Calculated properties

Crystal  System  Method  Remark  Result
amorphous HfO2 film surface with an areal OH density of 6.7/nm²  reaction O-H* + CoCp2 → O-Co(C5H5)* + CpH (CoCp2 = bis(cyclopentadienyl)cobalt), 1.19 nm² cell  r2SCAN+rVV10  its electronic state is in doubt; one patch of a glass that a learned potential made  length of the new Co-O bond in the product 1.93 Å
bare W(110)  reaction ZrCp(NMe2)3 → C11H22N3Zr* + H* (by C-H scission; ZrCp(NMe2)3 = (cyclopentadienyl)tris(dimethylamido)zirconium) at a full inhibitor layer of butanethiol (bound by BuSH → C4H9S* + ½ H2; 6.1 per nm²), 1.48 nm² cell  r2SCAN+rVV10  not checked against measurements; from a constrained structure, not a true saddle  transition-state energy (relative to the separated reactants) 6.78 eV; activation barrier (from the adsorbed state) 7.28 eV; shift of the transition-state energy by the inhibitor (inhibited less uninhibited surface, each at its best site) 10.30 eV
SiOCH, modeled as methylated amorphous SiO2 with 2.8 Si-CH3 and 1.4 OH per nm²  reaction O-H* + Cu(hfac)2 → O-Cu(hfac)* + Hhfac (Cu(hfac)2 = bis(hexafluoroacetylacetonato)copper) at a full inhibitor layer of (dimethylamino)trimethylsilane (bound by SiMe3(NMe2) + H* → SiC3H9* + C2H7N; 0.7 per nm²), 1.45 nm² cell  optB88-vdW//r2SCAN+rVV10  not checked against measurements; one patch of a glass that a learned potential made; the slab may have a lower form  reaction energy (from the separated reactants to the separated products) 0.96 eV
clean TiN(100) surface  reaction Ir(acac)3 → IrC5H7O2* + C5H7O2* + C5H7O2* (in which further bonds part too; Ir(acac)3 = tris(acetylacetonato)iridium), 1.78 nm² cell, gas at 10 Pa  transition-state theory on r2SCAN+rVV10  this method missed its lab check on sticking probabilities; a structure isn't fully relaxed; other bonds change too  log10 of the reverse rate constant in s⁻¹ (250 °C) -9.6
bare Ru(0001) slab  reaction C2H5S* → C2H5* + S* at a full inhibitor layer of diethyl sulfide (bound by Et2S → C2H5S* + C2H5*; 2.5 per nm²), 1.57 nm² cell  transition-state theory on r2SCAN+rVV10  this method missed its lab check on layers' densities and losses; the products may lie far above their lowest places; with estimated vibrations  log10 of the reverse rate constant in s⁻¹ (250 °C) 3.2